DFT results

[PBE0] hexagonal BaTiO3 (P63/mmc), neutral oxygen monovacancy (VO) (site 2 of 2), 30-atom cell (remark: doubtful: the moment doesn't fit the electron count, so bands are partly filled on this k-mesh): calculated widest DOS gap near the Fermi level EF = 2.811 eV, calculated gap between the highest occupied and lowest unoccupied levels = 0.000 eV, net magnetic moment of the simulation cell (spin only) = 1.5 Bohr magnetons, maximum spin magnetic moment on a single atom = 0.212 Bohr magnetons [experiment: undoped BaTiO3 (tetragonal, P4mm): band gap = 3.3 eV]
[DFT (PBE)] hexagonal TiAl (11-20) (P-6m2), 10.1 Å film: density of electronic states g(E) within roughly 0.2 eV on either side of the Fermi level = 0.850 states/eV per atom
[DFT (r2SCAN)] monoclinic ordered CuIn0.5Al0.5O2 (C2/m), neutral hydrogen interstitial (H_i), under -0.5% of biaxial strain in the (001) plane (on the ordered crystal's own axes), 32-atom cell: net magnetic moment of the simulation cell (spin only) = 1 Bohr magnetons, maximum spin magnetic moment on a single atom = 0.218 Bohr magnetons
[DFT (r2SCAN)] hexagonal NaIn2 (10-11) (P6/mmm), 13.8 Å film (remark: doubtful: it includes the strain energy of another functional's geometry): surface energy σ = 0.40 J m⁻²
[DFT (PBE)] orthorhombic PtPdGeSi (Pmn21) (remark: doubtful: it includes the strain energy of another functional's geometry): enthalpy of formation = -0.49 eV atom⁻¹
[DFT (r2SCAN)] monoclinic ordered Co2Hf0.5Zr0.5Si2 (010) (C2/m), 3.7 Å film: surface energy σ = 2.58 J m⁻²
[PBE+D3(BJ)] tetragonal Li2Sn5 (100) (P4/mbm), 5.1 Å film: surface energy σ = 0.67 J m⁻²
[DFT (PBEsol)] trigonal Ga2NAs (P3m1), neutral gallium monovacancy (VGa) (4-fold site), 36-atom cell: largest displacement magnitude among host-lattice atoms = 0.448 Å
[DFT (PBE)] zinc-blende Si0.5Ge0.5 (110), 5.9 Å film, hydrogen-capped: calculated smallest direct gap = 1.545 eV
[DFT (LDA)] trigonal PtCuSn2 (10-10) (P-3m1), 10.6 Å film: work function φ = 4.60 eV
[DFT (PBE)] Hf2TiCN2 (Imm2): density of electronic states g(E) within roughly 0.2 eV on either side of the Fermi level = 0.324 states/eV per atom
[DFT (PBEsol)] monoclinic ordered PdSi0.25Ge0.75 (P21/m), substitutional gold impurity at the palladium site (AuPd) (site 2 of 4), 12.5% Au: density of electronic states g(E) within roughly 0.4 eV on either side of the Fermi level = 0.304 states/eV per atom